DFT results

crystal  symmetry  functional  K0 [GPa]
CaZn2Al2  P4/nmm, #129  PET-OMat-S (machine-learned potential)  57
Mg2La3In  P4/mmm, #123  DFT-PBEsol  40
ScRhCoIn  F-43m  SevenNet-0 (machine-learned potential)  129
FrK2Ag2AuBi2  C2/m  DFT-PBEsol  20
Al5As2Sb3  Cm  DFT-PBEsol  60
Zr3Pt3Zn2Ga  Amm2  PET-MAD-S 1.6 (machine-learned potential)  154
RhPdAs  P-62m, #189  MACE-MPA-0 (machine-learned potential)  185
IrAsTe  Pca21, #29  MACE-MPA-0+D3(BJ) (machine-learned potential)  153